Calculations on a C atom (bonded to 3 H and C) of intact adsorbed BuNH2 on hydroxylated m-HfO₂(1̄11) slab with 2.3 singly coordinated and 2.3 bridge-bonded OH groups per nm² of surface (coverage = 0.76/nm2) with HSE06 ΔSCF on r2SCAN+rVV10 geometries (remark: not checked against measurements) yield a core-level C 1s binding-energy shift (relative to C bonded to 3 H and C in gaseous BuNH2) of -0.41 eV.
Calculations on an O atom (bonded to 2 Ga and 1 Zn; 3.77 Å from the defect) at interstitial H (charge -1; as H on metal; nearest metals Zn at 1.7 Å, Zn at 1.8 Å, Ga at 2.5 Å, Zn at 3.1 Å and Ga at 3.3 Å) in amorphous Ga-Zn oxide (Ga:Zn = 1:1) with r²SCAN (remark: not checked against measurements; a learned potential made the glass; usually not the lowest form at this charge; without the cell's charged background, about 0.2 eV higher per unit of positive charge; with the core hole its sign may differ) yield an initial-state O 1s core-level binding energy shift relative to the O average in the defect-free film of -0.61 eV and an O 1s BE shift (initial state only, same atom, defective minus pristine) of 0.04 eV.
With scalar-relativistic PBE0, we obtain for an isolated neutral I–Re atom pair (pair energy minus the sum of the isolated-atom energies, lowest state found) (remark: not checked against measurements) an energy relative to the separated atoms at R = 0.4 Å of 8522.4 eV, an energy relative to the separated atoms at R = 0.45 Å of 5908.0 eV, an energy relative to the separated atoms at R = 0.5 Å of 4235.9 eV, an energy relative to the separated atoms at R = 0.6 Å of 2337.1 eV, an energy relative to the separated atoms at R = 0.7 Å of 1344.6 eV and an energy relative to the separated atoms at R = 0.8 Å of 798.3 eV.
With r2SCAN+rVV10, we obtain for the etch step (*O)3Ge(OH) + HF(g) → (*O)3GeF + H2O(g) (HF replacing OH; Ge in place of the reacting Si atom) on α-cristobalite SiO2(101) with 4.9 single silanols per nm² (1.63 nm² cell) (remark: not checked against measurements) a ΔE_ads prior to reaction (< 0 when bound) of -0.66 eV, a reaction energy from separated reactants to separated products of -0.09 eV, an adsorbed product complex energy with respect to the isolated reactants of -0.82 eV and a desorption energy of the gas-phase product of 0.72 eV.
Calculations on *CH₃C(CH₂)CH₂ → *CH₃C(CH)CH₂ + *H on RuAl(100) (Al-terminated) with rev-vdW-DF2 yield a r(C···H) of the scissile bond in the transition structure of 1.42 Å, a ν_imag of the transition state (magnitude, slab frozen) of 1017 cm^-1, a Q_ads^TS (Bader, net) of -1.38 e and an E_ZPE(TS) − E_ZPE(IS) of -0.19 eV.
Calculations on Mo(CH₃NCH₂)* → Mo* + CH₃NCH₂* on the Mo(321) surface with harmonic transition-state theory on r2SCAN+rVV10//rev-vdW-DF2 (remark: the same calculation in rev-vdW-DF2 missed its lab check on barriers; an earlier saddle may be higher) yield a log10 of the rate constant of the forward reaction in s⁻¹ at 200 °C of 9.3, a log10 of the rate constant of the forward reaction in s⁻¹ at 300 °C of 9.9, a log10 of the rate constant of the forward reaction in s⁻¹ at 400 °C of 10.4 and a log10 of the backward rate constant in site⁻¹ s⁻¹ at 300 °C and unit coverages of 10.2.
With HSE, we obtain for the P21/c monoclinic phase of HfO₂ with Sn dopants occupying 12.5% of cation sites (zero pressure, one Hf₂₈Sn₄O₆₄ SQS) a one third of the trace of the static dielectric tensor at fixed strain of 17.4, a smallest principal static relative permittivity, strain-clamped of 14.3, an intermediate principal value of the clamped static dielectric tensor of 17.8 and a highest principal component of the static clamped-strain permittivity of 20.2.
With transition-state theory on HSE06-D3(BJ)//r2SCAN+rVV10, we obtain for the reaction Si3H8(g) → Si3H7* + H* (dissociative adsorption) at the two atoms of one dimer (bare Si and bare Si) on otherwise hydrogen-terminated Si(001)-2×1 surface (periodic cell with a 2.36 nm² cross section) (remark: r2SCAN+rVV10 missed its lab check on barriers) a log10 of the reaction rate per free site (s⁻¹) from the gas phase at 1 Torr and 600 °C of 4.0, a log10 of the reaction rate per free site (s⁻¹) from the gas phase at 1 Torr and 800 °C of 3.3, a log10 of the reaction rate per free site (s⁻¹) from the gas phase at 1 Torr and 1000 °C of 2.9, a common logarithm of the rate coefficient in s⁻¹ for reaction from the adsorbed state at T = 400 °C of 11.4, a common logarithm of the rate coefficient in s⁻¹ for reaction from the adsorbed state at T = 600 °C of 11.5 and a common logarithm of the rate coefficient in s⁻¹ for reaction from the adsorbed state at T = 800 °C of 11.7.
With LAK with a full core hole on r2SCAN geometries, we obtain for an O atom (of a hydroxyl; neighbours In at 2.19 Å (which has 6 O), In at 2.20 Å (5 O), In at 2.29 Å (5 O); H at 0.997 Å; 1.0 Å from the defect) at interstitial H (charge +1; as a hydroxyl; nearest metals In at 2.5 Å, In at 2.7 Å, In at 2.7 Å, Zn at 2.7 Å and Ga at 2.7 Å) in amorphous InGaZnO4 (cooled at 3 K/ps) (1 eV broadening, energy scale calibrated to ZnO's measured peak) (remark: such values missed their lab check; a learned potential made the glass) an O K-edge XANES onset energy at σ = 0.25 Mb of 533.70 eV, an O K-edge XAS intensity-weighted average energy (IWAE, 528–548 eV) of 539.32 eV, a location of the 1st of 2 maxima in the O K-edge absorption cross-section of 536.3 eV and an O K-edge photoabsorption peak location (no. 2 of 2) of 538.9 eV.
Calculations on Pb adatom on free-standing h-BN monolayer with one 90°-rotated bond (Stone-Wales defect) (as-landed position, atom supplied from below) with r2SCAN+rVV10 (remark: the atom heals the defect) yield a net atomic charge of Pb from Bader analysis of 0.03 e, a μ_Pb (Hirshfeld) of 1.71 Bohr magnetons, a net spin magnetization of 2 Bohr magnetons and a shortest Pb-N distance of 2.77 Å.
Calculations on the reaction HfCl4 → HfCl4* (between the inhibitors) at a full inhibitor layer of diethyl disulfide (bound by Et2S2 → 2 C2H5S*; 2.7 per nm²), less one molecule per cell, on W (110), bare (at a gas pressure of 10 Pa, in a 1.48 nm² simulation cell) with transition-state theory on optB88-vdW//r2SCAN+rVV10 (remark: not checked against measurements; from a constrained structure, not a true saddle; the inhibitors move aside, over an unknown barrier; the top may be a constrained point on the way into the layer; with estimated vibrations) yield a lg(k/s⁻¹) for the reaction starting from the adsorbed state, 250 °C of 11.6.
With HSE06//r2SCAN+rVV10, we obtain for the reaction HF(g) → HF(surface, split or whole) on rearranged model of OH-containing a-Al₂O₃ with HF adsorbed at an areal density of 1.8 nm⁻² (lateral cell area of 1.11 nm²) (remark: not checked against measurements; a rebuilt layer, which a real surface needn't reach; one patch of a glass that a learned potential made) a cumulative average reaction energy up to this coverage, starting from zero of -1.44 eV and an average ΔE of reaction over the coverage range from 0.9 per nm² to the present coverage of -1.12 eV.